Formula  Space group  System  Method  Remark  Result  experiment
VZnAgS2O2  C2  -  DFT-PBEsol  doubtful  mean electronic dielectric constant ε∞ 6.206; isotropically averaged refractive index n(λ → ∞) 2.491  -
MoZrHfN2  R3m  -  PET-OMAD-S (machine-learned potential)  -  Voigt–Reuss–Hill shear modulus 79.58 GPa; E_VRH 214.2 GPa; elastic modulus C11 387.9 GPa; elastic modulus C12 122.0 GPa; elastic modulus C13 170.3 GPa; elastic modulus C33 387.0 GPa  -
Ba2Ag2SeTeF2  P4mm  +1.5% biaxial strain in the (100) plane  PET-MAD-S 1.6 (machine-learned potential)  -  mean atomic volume 24 Å3/atom  -
V4Mo3  R-3m  -  r²SCAN+D3(BJ)+SOC  -  calculated energy gap 0.0 eV  -
Bi2ZnCaSr  Cmc21  -  DFT-PBEsol  -  mean atomic volume 30 Å3/atom  -
LaCaBa10  I4/mmm  -  MACE-MPA-0 (machine-learned potential)  without LO-TO splitting  highest-frequency Γ mode without LO–TO splitting 107 cm-1  -
Co2Ir  P-6m2  on the lattice of Ru2Ir  PET-OMat-S (machine-learned potential)  -  frequency of the lowest Γ-point optical mode (negative values denote imaginary frequencies) 48.82 cm-1  -
Al2AuAgSe4  I-4  on the lattice of AgAuGa2Se4  DFT (r2SCAN)  -  calculated smallest valence-to-conduction band gap at the same k-point 1.108 eV  -
Ba3La  Cmmm  -  MS1  -  mean atomic volume 56 Å3/atom  -
Ga3In2As2Sb3  Imm2  -  DFT-PBEsol  -  Voigt–Reuss–Hill shear modulus 27.53 GPa; E_VRH 70.30 GPa; νH 0.277; estimated Vickers hardness (empirical correlation) 4.157 GPa; longitudinal sound speed in the polycrystalline material 4.000 km s⁻¹; shear sound speed (polycrystalline) 2.221 km s⁻¹  -
BaSr2SnO  P4/mmm  -  MACE-MPA-0 (machine-learned potential)  -  elastic modulus C44 30.02 GPa; νH 0.215; longitudinal sound speed in the polycrystalline material 4.137 km s⁻¹; shear sound speed (polycrystalline) 2.494 km s⁻¹; θD^el 265.3 K  -
MoCo2  Cmcm  at 5 GPa  DFT (LDA)  -  near-Fermi-level density of states (DOS, window half-width ≈ 0.2 eV) 1.116 states/eV per atom  -
GaCoPdSc  F-43m  -  DFT (r2SCAN)  not the ground state  mean atomic volume 15 Å3/atom  -
molybdic anhydride  P63  -1.2% biaxial strain in the (10-10) plane  B1WC  -  calculated energy gap 3.5 eV  unstrained MoO3 (α, orthorhombic): band gap = 3.0 eV (bulk, approximate value)
scandium orthoaluminate  P21/m  +3% biaxial strain in the (100) plane, other dimensions held  MACE-MPA-0 (machine-learned potential)  -  energy relative to the unstrained structure 22.02 meV atom⁻¹; average in-plane stress (tensile positive) 9.084 GPa  -
Al3InP3Sb  P3m1  -  DFT (r2SCAN)  -  frequency of the lowest Γ-point optical mode (negative values denote imaginary frequencies) 50.98 cm-1  -